When Ru2Co5 in R-3m is calculated with SevenNet-0 (machine-learned potential), the Hill shear modulus is 65.31 GPa, the E_VRH is 181.8 GPa, the elastic modulus C11 is 428.1 GPa, the elastic modulus C12 is 291.6 GPa, the elastic modulus C13 is 160.5 GPa and the elastic modulus C33 is 460.7 GPa. We ran DD-PBE0 on HfTeHI in R3m (+2.25% shear strain between [1-100] and [0001]) and found that its calculated direct band gap is 2.570 eV.